Calculations on orthorhombic Y3ScAs3S [Amm2, #38] with r²SCAN+rVV10 (remark: doubtful: it includes the strain energy of another functional's geometry) yield a Sc4As3S–Y4As3S mixing energy (Cmmm endmembers as reference) of 23.15 meV per atom.